DFT results

According to r2SCAN meta-GGA, LaPtSn3 in P21/m, monoclinic has a plasma energy ħω_p of 3.69 eV, an RMS Fermi velocity of 6.26 ×10⁵ m/s, a product of resistivity and mean free path of 24.6 ×10⁻¹⁶ Ω m², an ωp,min of 2.50 eV, a plasma frequency along the direction where it is highest of 4.44 eV and a ρ × λ (best axis) of 17.3 ×10⁻¹⁶ Ω m².
According to r2SCAN meta-GGA, BaNiP2Rh in I-4m2, tetragonal has a plasma energy ħω_p of 4.52 eV, an RMS Fermi velocity of 4.46 ×10⁵ m/s, a product of resistivity and mean free path of 11.8 ×10⁻¹⁶ Ω m², an ωp,min of 3.07 eV, a plasma frequency along the direction where it is highest of 5.09 eV and a ρ × λ (best axis) of 9.11 ×10⁻¹⁶ Ω m².
According to r2SCAN meta-GGA, BiRh2Sr5 in I4/mcm, tetragonal has a plasma energy ħω_p of 2.09 eV, an RMS Fermi velocity of 3.38 ×10⁵ m/s, a product of resistivity and mean free path of 40.6 ×10⁻¹⁶ Ω m², an ωp,min of 1.91 eV, a plasma frequency along the direction where it is highest of 2.18 eV and a ρ × λ (best axis) of 36.0 ×10⁻¹⁶ Ω m².
According to r2SCAN meta-GGA, La2MgNi3Sb4 in P-4m2, tetragonal has a plasma energy ħω_p of 2.64 eV, an RMS Fermi velocity of 3.93 ×10⁵ m/s, a product of resistivity and mean free path of 31.7 ×10⁻¹⁶ Ω m², an ωp,min of 2.23 eV, a plasma frequency along the direction where it is highest of 2.82 eV and a ρ × λ (best axis) of 28.9 ×10⁻¹⁶ Ω m².
According to r2SCAN meta-GGA, AuCa6Pd3 in P21/m, monoclinic has a plasma energy ħω_p of 2.15 eV, an RMS Fermi velocity of 2.98 ×10⁵ m/s, a product of resistivity and mean free path of 35.1 ×10⁻¹⁶ Ω m², an ωp,min of 1.96 eV, a plasma frequency along the direction where it is highest of 2.26 eV and a ρ × λ (best axis) of 32.1 ×10⁻¹⁶ Ω m².
At the r2SCAN meta-GGA level, W5Mo7 in C2/m shows a plasma energy ħω_p of 7.28 eV, an RMS Fermi velocity of 8.24 ×10⁵ m/s, a product of resistivity and mean free path of 8.19 ×10⁻¹⁶ Ω m², an ωp,min of 7.18 eV, a plasma frequency along the direction where it is highest of 7.37 eV and a ρ × λ (best axis) of 7.95 ×10⁻¹⁶ Ω m².
At the r2SCAN meta-GGA level, Cu2IrY2 in C2/c, monoclinic shows a plasma energy ħω_p of 2.72 eV, an RMS Fermi velocity of 3.36 ×10⁵ m/s, a product of resistivity and mean free path of 24.5 ×10⁻¹⁶ Ω m², an ωp,min of 2.15 eV, a plasma frequency along the direction where it is highest of 3.23 eV and a ρ × λ (best axis) of 18.0 ×10⁻¹⁶ Ω m².
At the r2SCAN meta-GGA level, B2MoW in Amm2, orthorhombic shows a plasma energy ħω_p of 7.06 eV, an RMS Fermi velocity of 7.00 ×10⁵ m/s, a product of resistivity and mean free path of 7.34 ×10⁻¹⁶ Ω m², an ωp,min of 6.27 eV, a plasma frequency along the direction where it is highest of 7.82 eV and a ρ × λ (best axis) of 5.75 ×10⁻¹⁶ Ω m².
According to r2SCAN meta-GGA, Cu13Si2 in P-1 has a plasma energy ħω_p of 6.00 eV, an RMS Fermi velocity of 7.71 ×10⁵ m/s, a product of resistivity and mean free path of 11.0 ×10⁻¹⁶ Ω m², an ωp,min of 5.73 eV, a plasma frequency along the direction where it is highest of 6.30 eV and a ρ × λ (best axis) of 9.99 ×10⁻¹⁶ Ω m².
According to r2SCAN meta-GGA, Cd2Ce in P6/mmm, hexagonal has a plasma energy ħω_p of 3.92 eV, an RMS Fermi velocity of 5.02 ×10⁵ m/s, a product of resistivity and mean free path of 17.1 ×10⁻¹⁶ Ω m², an ωp,min of 2.89 eV, a plasma frequency along the direction where it is highest of 5.43 eV and a ρ × λ (best axis) of 9.22 ×10⁻¹⁶ Ω m².
At the r2SCAN meta-GGA level, Co2Fe2Ni5 in C2/m, monoclinic shows a plasma energy ħω_p of 6.05 eV, an RMS Fermi velocity of 4.44 ×10⁵ m/s, a product of resistivity and mean free path of 9.46 ×10⁻¹⁶ Ω m², an ωp,min of 5.94 eV, a plasma frequency along the direction where it is highest of 6.13 eV and a ρ × λ (best axis) of 8.79 ×10⁻¹⁶ Ω m².
At the r2SCAN meta-GGA level, TmIn3 in Pm-3m shows a plasma energy ħω_p of 6.66 eV, an RMS Fermi velocity of 9.24 ×10⁵ m/s and a product of resistivity and mean free path of 11.1 ×10⁻¹⁶ Ω m².
At the r2SCAN meta-GGA level, LaPt2Si in Cmcm, orthorhombic shows a plasma energy ħω_p of 4.34 eV, an RMS Fermi velocity of 5.01 ×10⁵ m/s, a product of resistivity and mean free path of 13.8 ×10⁻¹⁶ Ω m², an ωp,min of 4.18 eV, a plasma frequency along the direction where it is highest of 4.57 eV and a ρ × λ (best axis) of 12.6 ×10⁻¹⁶ Ω m².
According to r2SCAN meta-GGA, BiTeO4 in C2/c has a plasma energy ħω_p of 2.43 eV, an RMS Fermi velocity of 4.48 ×10⁵ m/s, a product of resistivity and mean free path of 41.5 ×10⁻¹⁶ Ω m², an ωp,min of 1.34 eV, a plasma frequency along the direction where it is highest of 3.24 eV and a ρ × λ (best axis) of 23.1 ×10⁻¹⁶ Ω m².
According to r2SCAN meta-GGA, Ba2CaGe3Pd4 in P-4m2, tetragonal has a plasma energy ħω_p of 3.21 eV, an RMS Fermi velocity of 4.09 ×10⁵ m/s, a product of resistivity and mean free path of 21.4 ×10⁻¹⁶ Ω m², an ωp,min of 2.16 eV, a plasma frequency along the direction where it is highest of 3.63 eV and a ρ × λ (best axis) of 17.5 ×10⁻¹⁶ Ω m².
At the r2SCAN meta-GGA level, RhSb in P63/mmc, hexagonal shows a plasma energy ħω_p of 6.33 eV, an RMS Fermi velocity of 8.29 ×10⁵ m/s, a product of resistivity and mean free path of 10.3 ×10⁻¹⁶ Ω m², an ωp,min of 5.31 eV, a plasma frequency along the direction where it is highest of 6.79 eV and a ρ × λ (best axis) of 8.96 ×10⁻¹⁶ Ω m².
At the r2SCAN meta-GGA level, Co4Cu in I4/m, tetragonal shows a plasma energy ħω_p of 7.02 eV, an RMS Fermi velocity of 5.07 ×10⁵ m/s, a product of resistivity and mean free path of 7.16 ×10⁻¹⁶ Ω m², an ωp,min of 6.90 eV, a plasma frequency along the direction where it is highest of 7.25 eV and a ρ × λ (best axis) of 5.69 ×10⁻¹⁶ Ω m².
At the r2SCAN+rVV10 level, V2CTe2 in R-3m shows a plasma energy ħω_p of 2.28 eV, an RMS Fermi velocity of 3.28 ×10⁵ m/s, a product of resistivity and mean free path of 33.6 ×10⁻¹⁶ Ω m², an ωp,min of 0.73 eV, a plasma frequency along the direction where it is highest of 2.74 eV and a ρ × λ (best axis) of 23.1 ×10⁻¹⁶ Ω m².
At the r2SCAN meta-GGA level, Ni5PtSe8 in F-43m, cubic shows a plasma energy ħω_p of 3.24 eV, an RMS Fermi velocity of 3.97 ×10⁵ m/s, a product of resistivity and mean free path of 20.7 ×10⁻¹⁶ Ω m² and a transport spin polarization of 23 %.
At the r2SCAN meta-GGA level, As2PSbTi4 in P-3m1, trigonal shows a plasma energy ħω_p of 2.32 eV, an RMS Fermi velocity of 2.49 ×10⁵ m/s, a product of resistivity and mean free path of 25.2 ×10⁻¹⁶ Ω m², an ωp,min of 1.19 eV, a plasma frequency along the direction where it is highest of 2.71 eV and a ρ × λ (best axis) of 19.1 ×10⁻¹⁶ Ω m².
According to r2SCAN meta-GGA, CrNpOSe2 in C2/m, monoclinic has a plasma energy ħω_p of 0.40 eV, an RMS Fermi velocity of 0.83 ×10⁵ m/s, a product of resistivity and mean free path of 299 ×10⁻¹⁶ Ω m², an ωp,min of 0.32 eV, a plasma frequency along the direction where it is highest of 0.47 eV and a ρ × λ (best axis) of 224 ×10⁻¹⁶ Ω m².
According to r2SCAN meta-GGA, Sc6YZr in P-6m2, hexagonal has a plasma energy ħω_p of 2.39 eV, an RMS Fermi velocity of 2.28 ×10⁵ m/s, a product of resistivity and mean free path of 21.1 ×10⁻¹⁶ Ω m², an ωp,min of 1.66 eV, a plasma frequency along the direction where it is highest of 3.41 eV and a ρ × λ (best axis) of 11.2 ×10⁻¹⁶ Ω m².
At the r2SCAN meta-GGA level, Sc2CuAl in Amm2 shows a plasma energy ħω_p of 3.55 eV, an RMS Fermi velocity of 3.59 ×10⁵ m/s, a product of resistivity and mean free path of 15.2 ×10⁻¹⁶ Ω m², an ωp,min of 2.67 eV, a plasma frequency along the direction where it is highest of 4.71 eV and a ρ × λ (best axis) of 9.73 ×10⁻¹⁶ Ω m².
According to r2SCAN meta-GGA, Mg8Pd4Sr in I4/mmm, tetragonal has a plasma energy ħω_p of 5.07 eV, an RMS Fermi velocity of 6.89 ×10⁵ m/s, a product of resistivity and mean free path of 14.0 ×10⁻¹⁶ Ω m², an ωp,min of 3.99 eV, a plasma frequency along the direction where it is highest of 5.53 eV and a ρ × λ (best axis) of 12.0 ×10⁻¹⁶ Ω m².
According to r2SCAN meta-GGA, ScPtSn in P-62m has a plasma energy ħω_p of 2.96 eV, an RMS Fermi velocity of 4.56 ×10⁵ m/s, a product of resistivity and mean free path of 27.6 ×10⁻¹⁶ Ω m², an ωp,min of 0.90 eV, a plasma frequency along the direction where it is highest of 4.97 eV and a ρ × λ (best axis) of 10.1 ×10⁻¹⁶ Ω m².
According to r2SCAN meta-GGA, Al3NbZr4 in P4/mmm, tetragonal has a plasma energy ħω_p of 2.19 eV, an RMS Fermi velocity of 3.14 ×10⁵ m/s, a product of resistivity and mean free path of 34.0 ×10⁻¹⁶ Ω m², an ωp,min of 1.30 eV, a plasma frequency along the direction where it is highest of 2.52 eV and a ρ × λ (best axis) of 26.5 ×10⁻¹⁶ Ω m².
At the r2SCAN meta-GGA level, Pd4Sn3Sr2Y in P-4m2, tetragonal shows a plasma energy ħω_p of 3.37 eV, an RMS Fermi velocity of 4.87 ×10⁵ m/s, a product of resistivity and mean free path of 21.8 ×10⁻¹⁶ Ω m², an ωp,min of 2.04 eV, a plasma frequency along the direction where it is highest of 3.87 eV and a ρ × λ (best axis) of 16.5 ×10⁻¹⁶ Ω m².
According to r2SCAN meta-GGA, Pd9Sn2Zr in P4/mmm, tetragonal has a plasma energy ħω_p of 2.93 eV, an RMS Fermi velocity of 5.09 ×10⁵ m/s, a product of resistivity and mean free path of 30.2 ×10⁻¹⁶ Ω m², an ωp,min of 2.67 eV, a plasma frequency along the direction where it is highest of 3.05 eV and a ρ × λ (best axis) of 28.2 ×10⁻¹⁶ Ω m².
According to r2SCAN+rVV10, AuIrTe4 in P2/m, monoclinic has a plasma energy ħω_p of 1.38 eV, an RMS Fermi velocity of 3.63 ×10⁵ m/s, a product of resistivity and mean free path of 102 ×10⁻¹⁶ Ω m², an ωp,min of 0.86 eV, a plasma frequency along the direction where it is highest of 1.63 eV and a ρ × λ (best axis) of 76.5 ×10⁻¹⁶ Ω m².
At the r2SCAN+rVV10 level, B1 AsGd shows a plasma energy ħω_p of 1.60 eV, an RMS Fermi velocity of 5.49 ×10⁵ m/s and a product of resistivity and mean free path of 109 ×10⁻¹⁶ Ω m².
According to r2SCAN meta-GGA, Ca5PdPt2 in I4/mcm, tetragonal has a plasma energy ħω_p of 2.43 eV, an RMS Fermi velocity of 4.03 ×10⁵ m/s, a product of resistivity and mean free path of 35.5 ×10⁻¹⁶ Ω m², an ωp,min of 2.25 eV, a plasma frequency along the direction where it is highest of 2.74 eV and a ρ × λ (best axis) of 26.7 ×10⁻¹⁶ Ω m².
At the r2SCAN meta-GGA level, ScMg3Zn4 in I4/mmm shows a plasma energy ħω_p of 5.86 eV, an RMS Fermi velocity of 8.04 ×10⁵ m/s, a product of resistivity and mean free path of 12.4 ×10⁻¹⁶ Ω m², an ωp,min of 5.77 eV, a plasma frequency along the direction where it is highest of 6.04 eV and a ρ × λ (best axis) of 12.2 ×10⁻¹⁶ Ω m².